| compound | space group | method | remark | E$_f$ [eV per atom] |
|---|---|---|---|---|
| PtNi$_3$SiGe | P$\bar{6}$m2, no. 187 | DFT (PBEsol) | - | -0.4 |
| FeCo$_3$Ni$_3$ | R3m, no. 160 | DFT (r2SCAN) | doubtful: it includes the strain energy of another functional's geometry | 0.0 |
| LiNbIrAl | P4$_2$22, no. 93 | DFT (PBEsol) | - | -0.3 |
| CrMn$_2$Fe | Fm$\bar{3}$m, no. 225 | MS-PBEl | doubtful | 0.0 |